Simulation summary

Crystal & System & Theory & Remark & Result \\
\hline
amorphous In-Ga-Zn oxide (In:Ga:Zn = 5:1:6) & O atom (neighbours Zn at 1.97 Å (which has 4 O), Zn at 1.97 Å (4 O), In at 2.08 Å (5 O), Zn at 2.19 Å (5 O)), defect-free, quenched sample 2, 1 eV broadening, energy scale calibrated to ZnO's measured peak & r2SCAN with half a core hole & such values missed their lab check; a learned potential made the glass & photon energy of the 5th of 5 absorption maxima at the oxygen K edge 545.6 eV \\
isolated Ar⁰–Kr⁰ atom pair & lowest electronic state found, relative to the separated-atom limit & scalar-relativistic CCSD(T) & the same calculation in r2SCAN missed its lab check on noble gases' repulsion below 80 eV & interaction energy ΔE$_{int}$ at 1.5 Å 27.81 eV; interaction energy ΔE$_{int}$ at 1.6 Å 21.00 eV; interaction energy ΔE$_{int}$ at 1.8 Å 11.71 eV; interaction energy ΔE$_{int}$ at 2 Å 6.349 eV; interaction energy ΔE$_{int}$ at 2.2 Å 3.339 eV; interaction energy ΔE$_{int}$ at 2.4 Å 1.704 eV \\
beta-Ga$_{2}$O$_{3}$ ($\bar{1}$01) twin GB & - & r2SCAN meta-GGA & not checked against measurements & grain-boundary energy, γ$_{GB}$ 1.146 J m-2; excess volume per unit area 0.08 Å \\
non-crystalline InGaZnO$_{4}$ formed by cooling at 270 kelvin per picosecond & O atom (bonded to 2 Ga and 1 Zn; to 2 Ga and 2 Zn without the defect; 3.69 Å from the defect) at interstitial H (charge +1; as a hydroxyl; nearest metals Ga at 2.5 Å, Zn at 2.5 Å, Ga at 2.7 Å, Ga at 3.4 Å and In at 3.4 Å) & LAK on r2SCAN geometries & such values missed their lab check; a learned potential made the glass & ¹⁷O C_Q -4.23 MHz \\